Computed values

r²SCAN predicts that Ag6AsPS8 in Pm (-1.6% uniaxial strain along [100]) has an energy relative to the unstrained cell of 0.386 meV/atom and a uniaxial stress, positive in tension of -0.285 GPa.
PET-OMAD-S (machine-learned potential) predicts that Na2Pb2S3 in No. 12 (-0.75% uniaxial strain along [001]) has an energy relative to the unstrained cell of 0.163 meV/atom and a uniaxial stress, positive in tension of -0.273 GPa.
DFT-LDA gives MgMoN2 in P63/mmc (+2% biaxial strain in the (0001) plane) an energy relative to the unstrained cell of 16.21 meV/atom and a mean in-plane stress, positive in tension of 13.63 GPa.
r²SCAN predicts that ordered Ga0.25Al0.75N in No. 215 (-0.75% biaxial strain in the (001) plane) has an energy relative to the unstrained cell of 1.107 meV/atom and a mean in-plane stress, positive in tension of -2.271 GPa.
GGA-PBEsol predicts that Cs2AgCl7 in I4/mmm (+2.4% uniaxial strain along [001]) has an energy relative to the unstrained cell of 1.723 meV/atom and a uniaxial stress, positive in tension of 0.735 GPa.
r²SCAN gives Cs2K2P2Zn in No. 166 (-0.75% biaxial strain in the (11-20) plane) an energy relative to the unstrained cell of 0.440 meV/atom and a mean in-plane stress, positive in tension of -0.245 GPa.
r²SCAN predicts that SSc2Se2 in No. 71 (+3% biaxial strain in the (001) plane) has an energy relative to the unstrained cell of 19.10 meV/atom and a mean in-plane stress, positive in tension of 4.283 GPa.
vdW-DF predicts that CGeSi2 in No. 25 (-2.25% uniaxial strain along [010]) (remark: doubtful) has an energy relative to the unstrained cell of 4.830 meV/atom.
PET-OMAD-S+D3(BJ) (machine-learned potential) predicts that S in C2221 (+0.75% biaxial strain in the (001) plane) has an energy relative to the unstrained cell of 0.242 meV/atom and a mean in-plane stress, positive in tension of 0.235 GPa.
PET-OMAD-S (machine-learned potential) gives Ag2GeS3 in No. 9 (+0.5% biaxial strain in the (010) plane) an energy relative to the unstrained cell of 0.280 meV/atom and a mean in-plane stress, positive in tension of 0.414 GPa.
SOGGA gives CdZn3Se2Te2 in Pm (-3.6% biaxial strain in the (010) plane) an energy relative to the unstrained cell of 21.20 meV/atom and a mean in-plane stress, positive in tension of -3.465 GPa.
rMS-RPBEl predicts that CuHfPdPt in No. 119 (+1.6% biaxial strain in the (001) plane) (remark: doubtful) has an energy relative to the unstrained cell of 5.872 meV/atom.